{"formula": "hydroxylated monoclinic HfO2(-111) surface (2.3 terminal OH/nm², 2.3 bridging OH/nm²)", "case": "surface Hf atom (bonded to 6 O, and to O of the adsorbate; 1.9 Å below the adsorbate-free surface's top heavy atom; one of 4 alike) beside intact adsorbed Cr(CO)6, 0.76 nm⁻² coverage", "xc": "PBEsol ΔSCF on r²SCAN+rVV10 geometries", "remark": "its lab check passed, but had no case like this; its calibration, in a metal, may not carry over; a bond of the surface opens; less sure, as electrons probably drifted into a level that the hole pulls down; less sure for a transition metal in a compound", "E_B(Hf 4f7/2) (adsorbate-free surface E_vac = 0, calibrated to one experimental line) [eV]": 21.06}